DFT results

compound; space group; theory; V/N [Å³/atom]
trigonal InAl5P4Bi2; P3m1; r2SCAN meta-GGA; 24.6